Simulation summary

According to DFT (PBE), orthorhombic SrAg2ZrTe4 (strontium silver zirconium telluride) in Cmm2, #35 has a formation energy from the elements of -0.73 eV per atom.